non-crystalline In–Ga–Zn oxide with [In]:[Ga]:[Zn] = 1:1:2, In atom (bonded to 6 O; 3.74 Å from the defect) at an O vacancy (charge +2; the missing O was bonded to 1 In, 1 Ga and 2 Zn; nearest metals Zn at 1.7 Å, In at 2.3 Å, Ga at 2.5 Å, Zn at 3.1 Å and Zn at 3.3 Å)
functional: DFT-r2SCAN
remark: not checked against measurements; a learned potential made the glass; includes a lasting rearrangement of the glass; without the cell's charged background, about 0.2 eV higher per unit of positive charge; with the core hole its sign may differ
initial-state In 1s binding-energy shift (relative to its element's mean in the defect-free film): 0.20 eV
initial-state In 1s binding-energy shift (relative to the same atom without the defect): 0.37 eV

reaction AlI* → Al* + I* on the Al/Co-terminated CoAl(110) surface
functional: harmonic transition-state theory on optB88-vdW//rev-vdW-DF2
remark: the same calculation in rev-vdW-DF2 missed its lab check on barriers; an earlier saddle may be higher
log10 of the forward rate constant in s⁻¹ (200 °C): 7.6
log10 of the forward rate constant in s⁻¹ (300 °C): 8.4
log10 of the forward rate constant in s⁻¹ (400 °C): 9.0
log10 of the backward rate constant in s⁻¹ (300 °C, per site at unit coverages): 8.0
log10 of the reaction probability per collision from the gas (300 °C): 0.0

bare Mo(110) slab, reaction Mo(CO)6 → Mo(CO)5* + CO* at a full inhibitor layer of benzenethiol (bound by PhSH → C6H5* + S* + ½ H2; 2.0 per nm²), A = 1.54 nm² per cell
functional: r²SCAN+rVV10
remark: not checked against measurements
transition-state energy (relative to the separated reactants): -0.01 eV
activation barrier (from the adsorbed state): 0.50 eV
shift of the transition-state energy by the inhibitor (inhibited less uninhibited surface, each at its best site): 5.30 eV
reaction energy (from the separated reactants to the adsorbed products): -1.32 eV

amorphous SiO2 with 4.1 F per nm², etch step (*O)SiF3 + CF4(g) → *OCF3 + SiF4(g) (CF4 breaking the last Si-O back bond; once the site has reacted with 1 HF), at the Si that starts bonded to F at 1.56, F at 1.57, F at 1.57 and O at 1.61 Å, whose 1.61 Å bond breaks, 1.45 nm² cell
functional: r²SCAN+rVV10
remark: one patch of a glass that a learned potential made; one site of one small amorphous model; the surface is metastable, as it has a lower form; so low a frequency is only rough
lower bound on the transition state's imaginary frequency: 158 cm-1

amorphous Al2O3 with 7.2×10¹⁴ OH/cm², reaction GeH4 → GeH3* + H* (with the H going to the surface's O), surface cell area 1.11 nm², p = 10 Pa
functional: transition-state theory on r²SCAN+rVV10
remark: this method missed its lab check on sticking probabilities; includes a surface proton's move; one patch of a glass that a learned potential made; the slab has a lower form; with estimated vibrations
log10 of the prefactor of the reaction from the adsorbed state in s⁻¹ (250 °C): 12.8
log10 of the rate constant of the reaction from the adsorbed state in s⁻¹ (250 °C): -1.6

Mn adatom on Cu(111)
functional: transition-state theory on r²SCAN+rVV10
remark: this method missed its lab check on barriers; only a scale, as the barrier is under 3 kT
rate per path of hopping in the easiest direction (25 °C): 5.2e+11 s⁻¹
rate per path of hopping in the easiest direction (100 °C): 6.5e+11 s⁻¹
rate per path of hopping in the easiest direction (250 °C): 8.5e+11 s⁻¹
rate per path of hopping in the easiest direction (400 °C): 9.8e+11 s⁻¹

unimolecular decomposition of MoF5(OH)(g) to MoF4(OH)(g) and F(g)
functional: r²SCAN-D4//ωB97X-D3(BJ)
remark: not checked against measurements
bond dissociation energy at 0 K: 3.93 eV

SiO2/strained-Si0.5Ge0.5(001) (in-plane lattice constant of Si), O atom (bonded to 2 Si at 1.61 to 1.63 Å with an angle of 167°; 1.6 Å from the defect's centre; 0.4 Å into the amorphous SiO2 from the interface) at a Si dangling bond (backed by one Ge, one O and one Si) (charge 0; spin moment 1 μB; 0.7 Å into the Si0.5Ge0.5 from the interface) in a stack
functional: PBEsol ΔSCF on HSE06 geometries
remark: atoms' shifts narrowly missed their lab check; one small model of the interface; the alloy is an ordered stand-in
initial-state part of the O 1s shift (relative to the mean line inside the amorphous SiO2 without the defect): 0.09 eV
final-state (screening) part of the O 1s shift (relative to the mean line inside the amorphous SiO2 without the defect): -1.18 eV

δ-Ni2Si(010) with a flat, clean surface, primitive 2D unit cell of the surface
functional: DFT-r2SCAN
relaxation of the top interlayer spacing (negative if it contracts): -0.6 %

isolated slab with 6 metal-atom layers built from bulk ferroelectric Pca21 Hf0.5Zr0.5O2 in the (011) orientation, polar axis along c, alternating Hf and Zr planes, 3 H2O adsorbed on each surface and 1 H⁺ transferred from the positive to the negative surface per 37 Å² cell
functional: one-shot HSE06 on r²SCAN+rVV10 orbitals and geometries
remark: not checked against measurements; some molecules are loosely bound and turn easily; sensitive to the arrangement of H; the k-mesh can miss a band edge
ionisation energy (polarization's positive face): 7.26 eV
ionisation energy (polarization's negative face): 7.56 eV
electron affinity (polarization's positive face): 1.28 eV
electron affinity (polarization's negative face): 1.58 eV
calculated band gap (counting any surface states): 6.0 eV

β-Si3N4 (P63/m, No. 176), Re_Si defect, net spin moment: 1 μB for charge -2, 0 μB for charge -3
functional: DD-r²SCAN
remark: one charge is never the lowest (negative U); such values missed their lab check
vertical emission energy if radiative (electron capture at charge -2): 1.75 eV
vertical photoionization energy (electron release from charge -3): 3.46 eV
vertical emission energy if radiative (hole capture at charge -3): 3.50 eV
vertical photoionization energy (hole release from charge -2): 5.21 eV

wurtzite AlN (P63mc), Y on Al's site next to a vacancy of Al, net spin 2 μB at charge +1 and 3 μB at charge 0, in a metastable form at charge +1
functional: HISS
remark: the same atoms are lower as another defect; may be a broken-symmetry spin state; the spin is unsure; this method missed its lab check
transition level above valence band (+1/0): 1.38 eV
transition level below conduction band (+1/0): 5.24 eV

InGaZnO4 in a low-density amorphous state at 5.53 g/cm³, O atom (bonded to 1 In, 1 Ga and 2 Zn; 2.70 Å from the defect) at an O vacancy holding one H (charge -1; as H on metal; the missing O was bonded to 2 In, 1 Ga and 1 Zn; nearest metals Zn at 1.6 Å, In at 2.0 Å, In at 2.7 Å, Ga at 3.3 Å and Zn at 3.4 Å)
functional: DFT-r2SCAN
remark: such values missed their lab check; a learned potential made the glass; metals trap two of the electrons, and in HSE06 such forms are almost never as stable as charge +1; includes a lasting rearrangement of the glass
quadrupole coupling C_Q of ¹⁷O: -3.83 MHz
field-gradient asymmetry η: 0.08

gaseous Fe(CO)3(SMe2), name: tricarbonyl(dimethyl sulfide)iron
functional: PBE0-D3(BJ)//ωB97X-D3(BJ)
remark: not checked against measurements
anion vertical detachment energy: 1.76 eV

gaseous butanal, C atom (bonded to 2 H and 2 C; C-C 1.50 to 1.52 Å), isolated-molecule calculation
functional: r²SCAN ΔSCF on r²SCAN+rVV10 geometries
core-level C 1s binding energy (from the vacuum level, calibrated to one measured line): 291.14 eV
core-level C 1s binding-energy shift (relative to C bonded to 4 H in gaseous CH4): 0.30 eV
initial-state part of the C 1s shift (relative to C bonded to 4 H in gaseous CH4): 1.04 eV
final-state (screening) part of the C 1s shift (relative to C bonded to 4 H in gaseous CH4): -0.74 eV

an isolated pair of neutral Cr and Ga atoms, lowest electronic state found, head-on collision, by centre-of-mass energy
functional: scalar-relativistic Hartree-Fock
remark: not checked against measurements
distance of closest approach (at 1000 eV): 0.530 Å
distance of closest approach (at 3000 eV): 0.3744 Å